CrSi (chromium monosilicide) in P21/c by r²SCAN -> mean distance from the Cr site to its 13 nearest neighbours 2.605 Å
MnCrSi2 in P21 by r²SCAN -> mean distance from the Cr site to its 13 nearest neighbours 2.612 Å